Simulation summary

Formula, Symmetry, Case, Method, Remark, Result
RhNb, No. 123, "Pb replacing Nb, 1 in 16", r²SCAN, doubtful, substitution energy E_sub 0.9 eV
Pt₂FeV, No. 59, "(100) face, 4.3 Å film", r²SCAN, doubtful, net magnetic moment μ 0.3 μB/atom